SrAuBi [R3m, #160] was studied in TM (remark: doubtful: it includes the strain energy of another functional's geometry), where its formation energy per atom equals -0.62 eV atom⁻¹. PdAu2 [C2/m] was studied in r²SCAN, where its formation energy per atom equals -0.10 eV atom⁻¹. SrHOF [P6₃mc, #186] was studied in HSE06, where its formation energy per atom equals -2.67 eV atom⁻¹. Mg₃Hg₂Se₅ [R3m, #160] was studied in r²SCAN, where its formation energy per atom equals -0.97 eV atom⁻¹. Within PBEsol, caesium nickel bromide [P6₃/mmc, #194] is found to have a formation energy per atom of -1.10 eV atom⁻¹. Within HSE06, Ni₇Si [P6̄m2, #187] (remark: doubtful) is found to have a formation energy per atom of -0.24 eV atom⁻¹. Within rev-vdW-DF2, HfPt₂S₆ [C2/m, #12] is found to have a formation energy per atom of -0.84 eV atom⁻¹. Within PBEsol, In₂TeS [Ima2, #46] is found to have a formation energy per atom of -0.32 eV atom⁻¹. Within SG4, Cs3Na3Sb2 [P3m1] is found to have a formation energy per atom of -0.33 eV atom⁻¹. In2SeS [P21/m] was studied in PET-OMAD-S+D3(BJ) (machine-learned potential), where its formation energy per atom equals -0.50 eV atom⁻¹. Within PBEsol, Mn₃Ga₅ [Pmmm, #47] is found to have a formation energy per atom of -0.06 eV atom⁻¹. Within PBEsol, Ga₅N₂PAs₂ [Imm2, #44] is found to have a formation energy per atom of -0.24 eV atom⁻¹.